{"formula": "MoOF3 + HF abstraction channel of the gas-phase H + MoOF4 reaction", "xc": "PW6B95-D3(BJ)//ωB97X-D3(BJ)", "remark": "the same calculation in ωB97M-V missed its lab check on transition metals' reaction enthalpies", "enthalpy of reaction at 298 K [kJ mol⁻¹]": -138.8}
{"formula": "the gas-phase reaction Al(iPr-amd)(C2H5)2 → Al(iPr-amd) + CH3CH2CH2CH3", "case": "iPr-amd: N,N'-diisopropylacetamidinate", "xc": "r²SCAN+rVV10//PBE0-D3(BJ)", "remark": "not checked against measurements", "reaction enthalpy at 298 K [kJ mol⁻¹]": 171.6}
{"formula": "gas-phase oxidative addition Ir(hfac)(CO)2 + H2 → IrH2(hfac)(CO)2", "case": "hfac: hexafluoroacetylacetonate", "xc": "ωB97M-V//ωB97X-D3(BJ)", "remark": "this method missed its lab check on transition metals' reaction enthalpies", "enthalpy of reaction at 298 K [kJ mol⁻¹]": -17.6, "free enthalpy of reaction ΔrG at 100 °C and 1 bar [kJ mol⁻¹]": 23.0, "free enthalpy of reaction ΔrG at 200 °C and 1 bar [kJ mol⁻¹]": 34.4, "free enthalpy of reaction ΔrG at 300 °C and 1 bar [kJ mol⁻¹]": 46.1, "free enthalpy of reaction ΔrG at 400 °C and 1 bar [kJ mol⁻¹]": 57.8}
{"formula": "gas-phase oxidative addition MoCp2 + SiH2Cl2 → MoH(SiHCl2)Cp2", "xc": "ωB97M-V//ωB97X-D3(BJ)", "remark": "this method missed its lab check on transition metals' reaction enthalpies", "enthalpy of reaction at 298 K [kJ mol⁻¹]": -174.9, "free enthalpy of reaction ΔrG at 100 °C and 1 bar [kJ mol⁻¹]": -100.8, "free enthalpy of reaction ΔrG at 200 °C and 1 bar [kJ mol⁻¹]": -81.1, "free enthalpy of reaction ΔrG at 300 °C and 1 bar [kJ mol⁻¹]": -61.6, "free enthalpy of reaction ΔrG at 400 °C and 1 bar [kJ mol⁻¹]": -42.2}